- AlCd2AuSe4 (I-42m): DFT-PBEsol V/N 26 Å³ per atom
- AsTe2 (C2/m): r2SCAN+D3(BJ) V/N 29 Å³ per atom
- Nb2KRbO6 (R3m): DFT-PBEsol V/N 13 Å³ per atom
- Ca2SSe (R-3m), (0001)-plane biaxial strain: +1.5%: WC energy difference ΔE with respect to the unstrained lattice 3.131 meV per atom, average of the two in-plane principal stresses (tension taken as positive) 1.516 GPa
- PtSnS4 (P3m1), superlattice with a 1 + 1 repeat: r2SCAN+D3(BJ) ρ_calc 5.816 g/cc, avg. NN distance r_NN 2.474 Å, a-axis lattice constant 3.594 Å, c 11.28 Å, average distance between Sn and its 6 nearest neighbours 2.550 Å, average distance between Pt and its 6 nearest neighbours 2.398 Å
- Ge2ZrTiO8 (Cmm2): DD-RSH-CAM computed E_g 5.0 eV
- CuPtRuTa (Pmmm): DFT-HSE06 density of electronic states g(E) within roughly 0.2 eV on either side of the Fermi level 0.128 states/eV per atom
- Cd3MgTe3Se (Pm): DFT-PBEsol computed E_g 0.8 eV